DFT results

Hg3ZnS2Te2 (Pmm2), +1.2% biaxial strain in the (001) plane by r²SCAN+D3(BJ) => energy relative to the unstrained cell 1.131 meV/atom, mean in-plane stress, positive in tension 0.531 GPa
Pb₂CdSn₂S₅ (No. 166), -1.5% isotropic strain within the (0001) plane by DFT-HSE06 => calculated smallest direct gap 0.682 eV